Calculated properties

Calculations on the (010) surface of La2Au [Pnma] with DFT-PBE yield a surface energy of 0.78 J/m2.
Calculations on the (001) Rh3Ru3Cs2P5 surface [No. 119] with r²SCAN+rVV10 yield a surface energy of 0.52 J/m2.
With DFT-PBE, we obtain for the (110) BiBa2 surface [No. 139] (remark: perhaps lowered by a distortion) a surface energy of 0.31 J/m2.
With DFT-r2SCAN, we obtain for the (001) cristobalite-type PON surface [No. 24] a surface energy of 1.42 J/m2.
Calculations on the (10-1) TlPtPd2Ra2 surface [No. 8] with DFT-r2SCAN yield a surface energy of 0.41 J/m2.
With DFT-r2SCAN, we obtain for the (100) Heusler TiRu2Si surface a surface energy of 3.09 J/m2.
Calculations on the (0001) surface of CsBa2Sn6 [P-3m1] with DFT-PBE yield a surface energy of 0.25 J/m2.
With r²SCAN+rVV10, we obtain for the (112) CrCdO4 surface [No. 63] (no spin) a surface energy of 0.59 J/m2.
With DFT-PBE, we obtain for the (311) surface of CaYPd2 [Fm-3m] a surface energy of 1.07 J/m2.
With rev-vdW-DF2, we obtain for the (01-12) surface of 2H-PbI2 [P-3m1] a surface energy of 0.20 J/m2.
With DFT-r2SCAN, we obtain for the (332) Al8ZnAs9 surface [No. 119] a surface energy of 0.82 J/m2.
With DFT-PBE, we obtain for the (10-10) PtCs surface [No. 194] a surface energy of 0.19 J/m2.
Calculations on the (10-10) surface of Au5Sn [P-62m] with DFT-r2SCAN yield a surface energy of 0.61 J/m2.
With DFT-r2SCAN, we obtain for the (111) surface of LiCuSb [F-43m] (another cut) a surface energy of 0.82 J/m2.
With DFT-PBE, we obtain for the (100) surface of Hf3Os [Pm-3m] a surface energy of 1.65 J/m2.
With DFT-r2SCAN, we obtain for the (001) surface of α-WB [I41/amd] a surface energy of 2.72 J/m2.
With DFT-PBE, we obtain for the (211) surface of CsCl-type LaTl [Pm-3m] a surface energy of 0.74 J/m2.
With DFT-r2SCAN, we obtain for the (111) PtYSb surface [No. 216] (remark: may be polar) a surface energy of 1.48 J/m2.
Calculations on the (10-11) surface of Ti2AlN [P63/mmc] with r²SCAN+rVV10 yield a surface energy of 2.38 J/m2.
With DFT-PBE, we obtain for the (110) Ru4BaB4 surface [No. 86] a surface energy of 1.44 J/m2.
Calculations on the (001) surface of LiReNiAl3 [P4mm] with r²SCAN+rVV10 yield a surface energy of 1.08 J/m2.
Calculations on the (105) surface of BaAl2Sn2 [I4/mmm] with DFT-r2SCAN yield a surface energy of 0.47 J/m2.
With DFT-PBE, we obtain for the (111) surface of La2IrAg [Fm-3m] a surface energy of 0.74 J/m2.
With r²SCAN+rVV10, we obtain for the (221) surface of BaBi3 [Pm-3m] a surface energy of 0.50 J/m2.
Calculations on the (110) surface of half-Heusler MgCuBi [F-43m] with DFT-r2SCAN yield a surface energy of 0.69 J/m2.
Calculations on the (10-14) surface of LaThN2 [R-3m] with DFT-r2SCAN yield a surface energy of 0.96 J/m2.
With r²SCAN+rVV10, we obtain for the (100) Al5Ga3 surface [No. 229] a surface energy of 0.94 J/m2.
With DFT-r2SCAN, we obtain for the (110) LiSi2N3 surface [No. 36] a surface energy of 1.86 J/m2.
With r²SCAN+rVV10, we obtain for the (101) chalcopyrite ZnSiAs2 surface a surface energy of 1.03 J/m2.
Calculations on the (331) TlAuY surface [No. 216] with DFT-r2SCAN (remark: perhaps lowered by a distortion) yield a surface energy of 0.92 J/m2.
With r²SCAN+rVV10, we obtain for the (001) GdFeO3-type PaNaO3 surface a surface energy of 1.24 J/m2.
Calculations on the (11-20) TiS surface [No. 187] with DFT-r2SCAN yield a surface energy of 1.78 J/m2.